formula & system & functional & remark & contribution of the gas-phase electronic energy to Δ‡G at T = 25 °C [kJ mol⁻¹] & implicit solvation contribution to the free energy barrier at 25 °C [kJ mol⁻¹] & ΔZPE‡ at 25 °C [kJ mol⁻¹] & thermal enthalpy term in the activation free energy at 25 °C [kJ mol⁻¹] & entropic barrier −TΔS‡ at 25 °C [kJ mol⁻¹] \\
\hline
Ga–As bond cleavage in Ga(OH)2(H2O)-AsH2 (a cluster model of GaAs) by H3PO4 in aqueous solution & 3 additional explicit water molecules, 1 M etchant, pathway in which the metal first binds the incoming group & ωB97M-V/SMD//B3LYP-D4 & this method missed its lab check; the metal has fewer neighbors than in many solids, so may react far more easily than its film; the metal may hold too few waters; ωB97M-V's barriers on metals are below measured ones & 130.4 & -44.2 & -15.3 & -2.0 & 4.1 \\
splitting of the germanium–hydrogen bond of Ge(SiH3)3–H (a cluster mimicking SiGe) by the OH⁻ anion in water & 3 more waters included explicitly, 1 mol dm⁻³ etchant, proceeds directly with no adduct & ωB97M-V/SMD//B3LYP-D4 & this method missed its lab check; ωB97M-V's barriers for Ge and SiGe are far above those from measured etch rates & 31.5 & 49.7 & -6.3 & 1.3 & 49.4 \\
Si–O bond cleavage in SiF3-OB(OH)2 (a borosilicate glass cluster model) by H3PO4 in aqueous solution & 3 additional explicit H₂O, etchant at 1 mol L⁻¹, associative reaction path & ωB97M-V/SMD//B3LYP-D4 & this method missed its lab check; rough, as its top isn't a saddle & -127.7 & 92.5 & 7.6 & 0.3 & 54.9 \\
Si–O bond cleavage in SiF3-OSi(OH)2F (a cluster model of SiO2) by HF in aqueous solution & 3 additional explicit H₂O, etchant at 1 mol L⁻¹, associative reaction path & ωB97M-V/SMD//B3LYP-D4 & this method missed its lab check & 29.9 & -70.4 & 6.1 & -2.2 & 58.0 \\